Sc₄Te₄Se (C2/m) by the Boltzmann equation for a metal (r2SCAN, scaled by Ziman's formula, with PBEsol's spin-orbit correction) → phonon-limited resistivity at 77 K by Ziman's formula 11.53 μΩ cm
AlB2-type HfB₂ (P6/mmm), spin-orbit: if heavy by the Boltzmann equation for a metal (r2SCAN, scaled by Ziman's formula, with PBEsol's spin-orbit correction) → phonon-limited resistivity at 77 K by Ziman's formula 0.46 μΩ cm